NiPt3Pd2Au2 (Fmm2) (+2.25% biaxial strain in the (010) plane, other dimensions held) was studied in DFT-PBE, where its mean nearest-neighbour distance equals 2.787 Å, its minimum first-shell distance around Ni equals 2.733 Å and its distance from Ni to its farthest first-shell neighbor equals 2.950 Å.

TaW (Cmmm, #65) (-4.5% uniaxial deformation along [010], cell otherwise fixed) was studied in DFT-PBEsol (remark: without LO-TO splitting), where its highest optical phonon frequency at Γ equals 216 1/cm.